| compound | system | theory | remark | result |
|---|---|---|---|---|
| wurtzite ZnO alloyed with Be at 8.33% of the cation sites | (0001) film, -2% biaxial strain, one Zn44Be4O48 SQS, single-domain | DFT (r2SCAN) | not checked against measurements | stiffness coefficient C11 226 GPa; stiffness coefficient C12 138 GPa; stiffness coefficient C13 122 GPa; stiffness coefficient C33 272 GPa; stiffness coefficient C44 38 GPa |
| Er-substituted polar orthorhombic ZrO2 with Er on 6.25% of cation sites and 1.56% of the O sites vacant to compensate it | (001)-oriented film, ε = +2% (biaxial), one Zr30Er2O63 special quasirandom structure, monodomain, x1 along the long cell axis, x3 along P referenced to fluorite | DFT (LDA) | not checked against measurements | stiffness coefficient C11 303 GPa; stiffness coefficient C22 359 GPa; stiffness coefficient C33 334 GPa; stiffness coefficient C23 115 GPa; stiffness coefficient C13 100 GPa; stiffness coefficient C12 107 GPa |
| polar orthorhombic (Pca21) HfO2 with La on 6.25% of the cation sites and Ta on 6.25% of the cation sites | (001)-oriented film, ε = +2% (biaxial), one Hf28La2Ta2O64 special quasirandom structure, monodomain, x1 along the long cell axis, x3 along P referenced to fluorite | DFT (LDA) | not checked against measurements | stiffness coefficient C11 287 GPa; stiffness coefficient C22 374 GPa; stiffness coefficient C33 344 GPa; stiffness coefficient C23 119 GPa; stiffness coefficient C13 89 GPa; stiffness coefficient C12 100 GPa |
| wurtzite AlN doped with 25% Y on the cation sites, with the dopants aligned in continuous columns along the c axis | unstrained single-domain Al36Y12N48 supercell | hybrid DFT (HSE06) | not checked against measurements | stiffness coefficient C11 280 GPa; stiffness coefficient C12 136 GPa; stiffness coefficient C13 108 GPa; stiffness coefficient C33 280 GPa; stiffness coefficient C44 91 GPa |
| wurtzite GaN with Sr on 4.17% of the cation sites and Ti on 4.17% of the cation sites | stress-free, one quasi-random Ga44Sr2Ti2N48 cell, single domain | hybrid DFT (HSE06) | not checked against measurements | stiffness coefficient C11 330 GPa; stiffness coefficient C12 131 GPa; stiffness coefficient C13 103 GPa; stiffness coefficient C33 350 GPa; stiffness coefficient C44 89 GPa |
| polar orthorhombic (Pca21) HfO2 with Sc on 3.12% of the cation sites and F on 1.56% of the anion sites | stress-free, one quasi-random Hf31ScO63F cell, single domain, axis 1 the long one and 3 along the polarization as counted from fluorite | DFT (PBEsol) | not checked against measurements | stiffness coefficient C11 390 GPa; stiffness coefficient C22 395 GPa; stiffness coefficient C33 388 GPa; stiffness coefficient C23 130 GPa; stiffness coefficient C13 117 GPa; stiffness coefficient C12 152 GPa |
| wurtzite-structure AlN containing 8.33 at.% zinc and 4.17 at.% vanadium relative to total cations | zero stress, one Al42Zn4V2N48 special quasirandom structure (SQS), single-domain | r2SCAN+rVV10 | not checked against measurements | stiffness coefficient C11 381 GPa; stiffness coefficient C12 139 GPa; stiffness coefficient C13 111 GPa; stiffness coefficient C33 360 GPa; stiffness coefficient C44 111 GPa |
| Sn-substituted Pca2₁ HfO2, 25% of cation sites | fully relaxed (zero stress), one Hf24Sn8O64 SQS realization, single ferroelectric domain, Voigt axes 1 ∥ long lattice vector and 3 ∥ P counted from fluorite | DFT (PBEsol) | not checked against measurements | stiffness coefficient C11 194 GPa; stiffness coefficient C22 360 GPa; stiffness coefficient C33 343 GPa; stiffness coefficient C23 103 GPa; stiffness coefficient C13 26 GPa; stiffness coefficient C12 80 GPa |